Simulation summary

We ran WC on a freestanding sheet of titanium disulfide (fixed TiSe₂ cell) and found that its valence band maximum below the vacuum level is 6.00 eV.

We ran r²SCAN+rVV10 on a freestanding sheet of ordered PtSTe₀.₇₅Se₀.₂₅ (remark: doubtful) and found that its valence band maximum below the vacuum level is 5.12 eV.